Simulation summary

amorphous-phase InGaZnO₄, 24 In atoms, quenched sample no. 1, free of defects
functional: r²SCAN
remark: such values missed their lab check, which had only other elements; a learned potential made the glass
avg. ¹¹⁵In QCC magnitude (C_Q, all sites): 214 MHz
mean indium-115 quadrupolar coupling magnitude C_Q for the 16 atoms with 5 oxygen nearest neighbours: 236 MHz
mean indium-115 quadrupolar coupling magnitude C_Q for the 8 atoms with 6 oxygen nearest neighbours: 170 MHz

amorphous oxide with a metal composition of In:Ga:Zn = 1:3:2, 12 In atoms, quenched sample no. 4, free of defects
functional: r2SCAN with semicore states
remark: such values missed their lab check, which had only other elements; a learned potential made the glass
avg. ¹¹⁵In QCC magnitude (C_Q, all sites): 216 MHz
mean indium-115 quadrupolar coupling magnitude C_Q for the 7 atoms with 5 oxygen nearest neighbours: 214 MHz
mean indium-115 quadrupolar coupling magnitude C_Q for the 5 atoms with 6 oxygen nearest neighbours: 218 MHz

amorphous indium gallium oxide with an atomic In:Ga ratio of 1:2, 24 In atoms, quenched sample no. 1, free of defects
functional: LAK on r2SCAN geometries
remark: such values missed their lab check, which had only other elements; a learned potential made the glass
avg. ¹¹⁵In QCC magnitude (C_Q, all sites): 229 MHz
mean indium-115 quadrupolar coupling magnitude C_Q for the 10 atoms with 5 oxygen nearest neighbours: 240 MHz
mean indium-115 quadrupolar coupling magnitude C_Q for the 11 atoms with 6 oxygen nearest neighbours: 222 MHz

amorphous oxide with a metal composition of In:Ga:Zn = 2:1:1, 36 In atoms, quenched sample no. 1, free of defects
functional: LAK on r2SCAN geometries
remark: such values missed their lab check, which had only other elements; a learned potential made the glass
avg. ¹¹⁵In QCC magnitude (C_Q, all sites): 198 MHz
mean indium-115 quadrupolar coupling magnitude C_Q for the 24 atoms with 5 oxygen nearest neighbours: 204 MHz
mean indium-115 quadrupolar coupling magnitude C_Q for the 11 atoms with 6 oxygen nearest neighbours: 186 MHz

amorphous indium gallium oxide with an atomic In:Ga ratio of 1:1, without defects
functional: HSE06 on r2SCAN geometries
remark: such values missed their lab check, which had only other elements; a learned potential made the glass
per-sample mean magnitude of the ¹¹⁵In nuclear quadrupole coupling constant C_Q, averaged across 4 quenched samples: 227 MHz
mean absolute ¹¹⁵In quadrupolar coupling constant C_Q (minimum of 4 quenched samples): 223 MHz
¹¹⁵In NMR quadrupolar coupling C_Q (mean absolute value, maximum over 4 melt-quench models): 230 MHz
scatter (1σ) of the mean size of the quadrupole coupling C_Q of ¹¹⁵In (over 4 quenched samples): 3 MHz

amorphous In-Ga-Zn oxide (In:Ga:Zn = 3:1:2), 36 In atoms, defect-free, quenched sample 3
functional: r²SCAN
remark: such values missed their lab check, which had only other elements; a learned potential made the glass
avg. ¹¹⁵In QCC magnitude (C_Q, all sites): 197 MHz
mean indium-115 quadrupolar coupling magnitude C_Q for the 17 atoms with 5 oxygen nearest neighbours: 209 MHz
mean indium-115 quadrupolar coupling magnitude C_Q for the 18 atoms with 6 oxygen nearest neighbours: 189 MHz

amorphous oxide with a metal composition of In:Ga:Zn = 4:2:3, 32 In atoms, quenched sample no. 1, free of defects
functional: r²SCAN
remark: such values missed their lab check, which had only other elements; a learned potential made the glass
avg. ¹¹⁵In QCC magnitude (C_Q, all sites): 194 MHz
mean indium-115 quadrupolar coupling magnitude C_Q for the 14 atoms with 5 oxygen nearest neighbours: 197 MHz
mean indium-115 quadrupolar coupling magnitude C_Q for the 17 atoms with 6 oxygen nearest neighbours: 182 MHz

amorphous indium zinc oxide with an atomic In:Zn ratio of 1:2, 24 In atoms, quenched sample no. 2, free of defects
functional: LAK on r2SCAN geometries
remark: such values missed their lab check, which had only other elements; a learned potential made the glass
avg. ¹¹⁵In QCC magnitude (C_Q, all sites): 176 MHz
mean indium-115 quadrupolar coupling magnitude C_Q for the 10 atoms with 5 oxygen nearest neighbours: 174 MHz
mean indium-115 quadrupolar coupling magnitude C_Q for the 12 atoms with 6 oxygen nearest neighbours: 172 MHz

amorphous In-Zn oxide (In:Zn = 1:5), 12 In atoms, defect-free, quenched sample 2
functional: r2SCAN with semicore states
remark: such values missed their lab check, which had only other elements; a learned potential made the glass
avg. ¹¹⁵In QCC magnitude (C_Q, all sites): 158 MHz
mean indium-115 quadrupolar coupling magnitude C_Q for the 8 atoms with 5 oxygen nearest neighbours: 169 MHz
mean indium-115 quadrupolar coupling magnitude C_Q for the 4 atoms with 6 oxygen nearest neighbours: 134 MHz

amorphous oxide with a metal composition of In:Ga:Zn = 4:1:1, 48 In atoms, quenched sample no. 1, free of defects
functional: LAK on r2SCAN geometries
remark: such values missed their lab check, which had only other elements; a learned potential made the glass
avg. ¹¹⁵In QCC magnitude (C_Q, all sites): 193 MHz
mean indium-115 quadrupolar coupling magnitude C_Q for the 3 atoms with 4 oxygen nearest neighbours: 195 MHz
mean indium-115 quadrupolar coupling magnitude C_Q for the 24 atoms with 5 oxygen nearest neighbours: 197 MHz
mean indium-115 quadrupolar coupling magnitude C_Q for the 21 atoms with 6 oxygen nearest neighbours: 188 MHz

amorphous In-Ga-Zn oxide (In:Ga:Zn = 1:3:6), defect-free
functional: r2SCAN with semicore states
remark: such values missed their lab check, which had only other elements; a learned potential made the glass
per-sample mean magnitude of the ¹¹⁵In nuclear quadrupole coupling constant C_Q, averaged across 4 quenched samples: 240 MHz
mean absolute ¹¹⁵In quadrupolar coupling constant C_Q (minimum of 4 quenched samples): 204 MHz
¹¹⁵In NMR quadrupolar coupling C_Q (mean absolute value, maximum over 4 melt-quench models): 286 MHz
scatter (1σ) of the mean size of the quadrupole coupling C_Q of ¹¹⁵In (over 4 quenched samples): 40 MHz

amorphous oxide with a metal composition of In:Ga:Zn = 2:3:1, 24 In atoms, quenched sample no. 2, free of defects
functional: r2SCAN with semicore states
remark: such values missed their lab check, which had only other elements; a learned potential made the glass
avg. ¹¹⁵In QCC magnitude (C_Q, all sites): 208 MHz
mean indium-115 quadrupolar coupling magnitude C_Q for the 9 atoms with 5 oxygen nearest neighbours: 209 MHz
mean indium-115 quadrupolar coupling magnitude C_Q for the 14 atoms with 6 oxygen nearest neighbours: 206 MHz